Simulation summary

Calculations on HfZr₂S₂Se₄ in P3m1 (on the lattice of Zr2PtS2Se4) with LDA yield a theoretical bandgap energy of 0.18 eV.
Calculations on CrB-type ScSi in Cmcm (-3% uniaxial strain along [010], other dimensions held) with HSE06 yield a theoretical bandgap energy of 0.00 eV. In the lab, unstrained ScSi (Cmcm) shows a band gap of 0 eV (metallic, no gap).